formula & functional & remark & reaction energy relative to isolated adsorbed species, without coadsorbate interactions [eV] \\
\hline
reaction Mo((CH3)3CNH)(NH3)* → Mo((CH3)3CNH2)(NH2)* on Mo/N-terminated β-Mo2N(001) & RPBE//rev-vdW-DF2 & this method puts whole depositions too far uphill & -0.40 \\
N$_2$H$_4$* → 2 NH$_2$* on Ru(0001) & r2SCAN+rVV10//rev-vdW-DF2 & not checked against measurements & -1.76 \\